Simulation summary

At the LAK on r2SCAN geometries level, an O atom (bonded to 1 In and 3 Zn; 3.95 Å from the defect) at interstitial H (charge -1; as a hydroxyl; nearest metals Zn at 2.5 Å, Ga at 2.6 Å, Ga at 2.6 Å, Zn at 2.7 Å and In at 3.0 Å) in amorphous InGaZnO4 (remark: such values missed their lab check; a learned potential made the glass; it may ionize in a larger cell; metals trap two of the electrons, and in HSE06 such forms are almost never as stable as charge +1; includes a lasting rearrangement of the glass) shows a C_Q (e²qQ/h) of ¹⁷O of 2.96 MHz.